| Crystal | Space group | Case | Method | Remark | Result |
|---|---|---|---|---|---|
| aniline adsorbed on TiN(111), with a full layer of NH in the places of the next N | - | intact molecule, surface coverage 1.08 nm^-2 | r2SCAN+rVV10 | not checked against measurements; an idealized termination | adsorption energy (negative if bound) -0.60 eV |
| cubic Ca6Ag16N | Im-3m, no. 229 | at the r2SCAN equilibrium geometry | DFT-HSE06 | - | ballistic conductance per area (across the (001) plane) 0.300 ×10¹⁵ S/m²; ballistic conductance per area (across the (110) plane) 0.290 ×10¹⁵ S/m²; ballistic conductance per area (across the (111) plane) 0.295 ×10¹⁵ S/m² |
| amorphous multicomponent oxide with In, Ga and Zn cations in a mole ratio of 3:1:2 | - | random O atom, defect-free | r2SCAN with a full core hole | such values missed their lab check; a learned potential made the glass | centroid of the O K-edge absorption (over 528 to 548 eV, with 1 eV broadening, calibrated to ZnO's measured peak, mean over 32 sites) 538.44 eV; centroid of the O K-edge absorption (over 528 to 548 eV, with 1 eV broadening, calibrated to ZnO's measured peak, lowest of 32 sites) 538.07 eV; centroid of the O K-edge absorption (over 528 to 548 eV, with 1 eV broadening, calibrated to ZnO's measured peak, highest of 32 sites) 539.03 eV; scatter (1σ) of the centroid of the O K-edge absorption (over 32 sites) 0.23 eV; centroid of the O K-edge absorption (over 528 to 548 eV, with 1 eV broadening, calibrated to ZnO's measured peak, mean over the 4 sites where it's bonded to 3 In) 538.41 eV; centroid of the O K-edge absorption (over 528 to 548 eV, with 1 eV broadening, calibrated to ZnO's measured peak, mean over the 8 sites where it's bonded to 3 In and 1 Zn) 538.33 eV |
| graphene-supported Ta_3 cluster | - | before reaction with the surface | r2SCAN+rVV10 | this method missed its lab check | energy of the heaped or upright form less the flat-lying form 1.14 eV |
| the gas-phase dissociative electron attachment e⁻ + IF4 → IF3 + F⁻ | - | - | CCSD(T)//ωB97X-D3(BJ) | not checked against measurements | thermochemical threshold energy at 0 K -1.51 eV |
| bare a-InGaZnO4 surface | - | surface Zn atom (bonded to 3 O, and to Cl of the adsorbate; 1.7 Å below the adsorbate-free surface's top heavy atom) beside reacted BCl3 (split into BCl2 (on O and Zn) and Cl (on Ga)), adsorption density 0.86 nm⁻² | r2SCAN on r2SCAN+rVV10 geometries | one small patch, and a learned potential made the glass; other products may be lower | Bader charge of Zn (ground state) 1.29 e; Bader charge of Zn (with the core hole, counting its charge) 1.87 e |
| CoSi2 | Fm-3m | interstitial Mg | DFT-r2SCAN | not checked against measurements | solution energy (against bulk Mg) 1.40 eV |
| SiF4 adsorbed on Ru(0001), with a full layer of H in fcc hollows | - | coverage 0.99 per nm², intact | rev-vdW-DF2 | not checked against measurements | adsorption energy (negative if bound) -0.20 eV |
| gas-phase electron-impact dissociative ionization Fe(OH) + e⁻ → OH⁺ + Fe + 2e⁻ | - | - | ωB97M-V//ωB97X-D3(BJ) | not checked against measurements; a ground state's spin is unsure | thermochemical threshold energy at 0 K 16.20 eV |
| amorphous multicomponent oxide with In, Ga and Zn cations in a mole ratio of 1:1:2 | - | O atom (bonded to 1 In, 1 Ga and 2 Zn; 2.56 Å from the defect) at an O vacancy holding one H (charge -1; as H on metal; the missing O was bonded to 2 In and 2 Zn; nearest metals In at 1.7 Å, Zn at 1.9 Å, Zn at 2.0 Å, Zn at 2.6 Å and Zn at 3.3 Å) | DFT-r2SCAN | such values missed their lab check; a learned potential made the glass; it may ionize in a larger cell; metals trap two of the electrons, and in HSE06 such forms are almost never as stable as charge +1; includes a lasting rearrangement of the glass | quadrupole coupling C_Q of ¹⁷O 2.18 MHz; field-gradient asymmetry η 0.27 |
| α-cristobalite SiO2(101) slab with single (Q3) silanols at a coverage of 4.9 nm⁻² | - | C atom (in C2H5S; bonded to 2 H, C and S) of the adsorbed product of the step OH* + EtSH → SEt* + H2O, adsorption density 0.61 nm⁻² | r2SCAN on r2SCAN+rVV10 geometries | the product may have lower forms | Bader charge of C (ground state) -0.06 e; Bader charge of C (with the core hole, counting its charge) -1.06 e; adsorbate's gain of Bader electrons with the core hole (which overstates the charge transfer) 0.15 |
| gas-phase ion-pair formation e⁻ + MgCl(OEt) → Mg(OEt)⁺ + Cl⁻ + e⁻ | - | - | r2SCAN-D4//ωB97X-D3(BJ) | not checked against measurements | thermochemical threshold energy at 0 K 8.49 eV |
| gas-phase reaction TiMe(OMe)3 → Ti(OMe)3 + Me | - | - | PBE0-D3(BJ) | - | Ti-C distance to the leaving ligand in the reactant 2.080 Å; total Wiberg-Mayer bond order to the leaving ligand 0.87; relaxed force constant of the bond that breaks 194 N/m; Bader charge on the leaving ligand in the reactant -0.47 e; electronic dissociation energy to unrelaxed fragments 302 kJ/mol |
| δ-Ni2Si(100) slab in which one Ni atom 0.7 Å below the Ni-terminated surface is replaced by As | - | arsenic atom shifts off its nominal site on relaxing, crystal axes b < a < c | rev-vdW-DF2 | this method missed its lab check on pure metals; the clean slab may be magnetic | substitution energy (As taken from gaseous AsH3 minus 3/2 H2, Ni returned to ferromagnetic solid Ni) -0.67 eV |
| one Cs atom on free-standing pristine monolayer GaS | - | at the transition state for passing through | r2SCAN+rVV10 | - | deformation energy of the sheet 7.27 eV |
| the gas-phase reaction AlCpCl2 → AlCpCl + Cl | - | - | PBE0-D3(BJ) | - | Al-Cl distance to the leaving ligand in the reactant 2.120 Å; total Wiberg-Mayer bond order to the leaving ligand 0.88; relaxed force constant of the bond that breaks 224 N/m; Bader charge on the leaving ligand in the reactant -0.83 e; electronic dissociation energy to unrelaxed fragments 475 kJ/mol |
| the aqueous cleavage of the In-O bond of In(OH)2(H2O)-OIn(OH)2(H2O) (a cluster model of In2O3) by NH2OH (by its O) | - | 3 further explicit waters, etchant at 1 mol/L, an alternative to the lowest path found, a path on which the metal first binds the new group | PBE0-D3(BJ)/SMD//B3LYP-D4 | this method missed its lab check; the metal has fewer neighbors than in many solids, so may react far more easily than its film; the metal may hold too few waters; ωB97M-V's barriers on metals are below measured ones; forms with a further bridge, which can be much lower, were left out | Gibbs energy barrier at 25 °C (largest rise from the reactants or any minimum reached first) 45.9 kJ/mol |
| CH3NCH* dissociation into CH3NC* and H* on the Si-terminated C49-TiSi2(021) surface (a < c < b) | - | - | r2SCAN+rVV10//rev-vdW-DF2 | not checked against measurements | reaction energy (each species adsorbed separately) 0.28 eV |
| silicon (amorphous, hydrogenated, 10 at.% H, cell formula H12Si108) | - | one CH4 molecule, at one cell's bottleneck, in a ring of 9 Si atoms, centred 1.64 Å from the nearest atom of the undisturbed glass, closest contact H to H 1.96 Å, at the transition state | r2SCAN+rVV10 | a learned potential made the glass; bonds of the glass change; a lower path may be missing | harmonic wavenumber of the guest with the glass held still (highest mode) 3160 cm-1; harmonic wavenumber of the guest with the glass held still (2nd highest mode) 3130 cm-1; harmonic wavenumber of the guest with the glass held still (3rd highest mode) 3100 cm-1; harmonic wavenumber of the guest with the glass held still (4th highest mode) 2990 cm-1; harmonic wavenumber of the guest with the glass held still (5th highest mode) 1510 cm-1; harmonic wavenumber of the guest with the glass held still (6th highest mode) 1480 cm-1 |
| gas-phase reaction [BCl2(NMe2)]2 → 2 BCl2(NMe2) | - | - | PBE0-D3(BJ) | not checked against measurements | dissociation enthalpy at 298 K 59.4 kJ/mol; reaction entropy at 298 K and 1 bar 236 J/(mol K) |
| Br-adsorbed Al(111) (θ = 7.3 Br/nm², initially adsorbate-free surface) | - | reaction 1/2 Br2(g) → Br(surface), surface unit cell of 0.83 nm² | rev-vdW-DF2//r2SCAN+rVV10 | r2SCAN+rVV10 missed its lab check; a rebuilt layer, which a real surface needn't reach | mean reaction energy (from zero up to this coverage) -1.78 eV; mean reaction energy (from 4.8 per nm² up to this coverage) -1.74 eV |
| gas-phase dissociation Ru(C2Me2)(CO)4⁺ → Ru(C2Me2)(CO)3 + CO⁺ | - | C2Me2: 2-butyne | ωB97M-V//ωB97X-D3(BJ) | not checked against measurements | dissociation energy at 0 K 8.09 eV |
| film of SiO2 on (001) Si0.75Ge0.25 fully strained to Si | - | Ge atom (bonded to 3 Si at 2.38 to 2.39 Å and 1 Ge at 2.42 Å; 3.7 Å from the defect's centre; 4.8 Å into the Si0.75Ge0.25 from the interface) at a Si vacancy (charge -1; spin moment 1 μB; 4.8 Å into the Si0.75Ge0.25 from the interface) in a stack | PBEsol ΔSCF on HSE06 geometries | atoms' shifts narrowly missed their lab check; one small model of the interface; the alloy is an ordered stand-in | initial-state part of the Ge 2p shift (relative to the mean line inside the Si0.75Ge0.25 without the defect) -0.41 eV; final-state (screening) part of the Ge 2p shift (relative to the mean line inside the Si0.75Ge0.25 without the defect) -0.01 eV |
| orthorhombic Hf0.5Zr0.5O2 between TiN(111) electrodes with 5.6 more O per nm² | - | N atom (bonded to 4 Ti at 1.85 to 2.43 Å; 2.2 Å from the defect's centre; 0.4 Å into the electrode from the electrode's outer plane that the polarization points towards) at interstitial O (2.6 Å into the electrode from the electrode's outer plane that the polarization points towards) in a stack | LAK ΔSCF on r2SCAN geometries | atoms' shifts narrowly missed their lab check; one small model of the interface; the oxide has a head-to-head domain wall | core-level N 1s binding energy (from the Fermi level, calibrated to one measured line) 396.08 eV; core-level N 1s binding-energy shift (relative to the mean line inside the electrode without the defect) -0.82 eV |